Calculated properties

Mg2Rh5CoB2 (space group P4/mbm), neutral B on the Rh site (B_Rh) (14-fold site), 40-atom simulation cell by optPBE-vdW => density of states N(E) averaged over approximately E_F ± 0.4 eV 0.569 states/eV per atom, electron spin polarization in an energy window around E_F -31.56 %, net magnetic moment of the simulation cell (spin only) 8.951 μ_B, maximum site-projected spin moment 1.987 μ_B
WTiSn2S8 (space group C2/m), neutral S on the Sn site (S_Sn), 24-atom simulation cell by r2SCAN+SOC (remark: doubtful: the cell's symmetry or starting geometry may have kept it from a lower structure) => density of states N(E) averaged over approximately E_F ± 0.4 eV 0.315 states/eV per atom
AuCu2SiS4 (space group I-42m) by HSE06 hybrid DFT (remark: doubtful: the average over energy may be far from the value at the Fermi level itself, and can even change the other way) => density of states N(E) averaged over approximately E_F ± 0.4 eV 0.390 states/eV per atom
SrCa11 (space group P4/mmm) by optB86b-vdW => density of states N(E) averaged over approximately E_F ± 0.4 eV 1.209 states/eV per atom
Y3CoNi2 (space group P4/mmm), neutral Co vacancy defect (Vac_Co), 24-atom simulation cell by GGA-PBEsol => density of states N(E) averaged over approximately E_F ± 0.4 eV 0.697 states/eV per atom
Y2Ir4RhB4 (space group Fmmm), neutral Ir vacancy (site 2 of 2), 33-atom cell by r2SCAN+SOC => density of states N(E) averaged over approximately E_F ± 0.4 eV 0.240 states/eV per atom
VNi2Zn (space group P4/mmm), neutral C interstitial (C_i), 32-atom simulation cell by GGA-PBEsol => density of states N(E) averaged over approximately E_F ± 0.4 eV 0.678 states/eV per atom
4Hc-tantalum diselenide by DFT-LDA => density of states N(E) averaged over approximately E_F ± 0.4 eV 0.661 states/eV per atom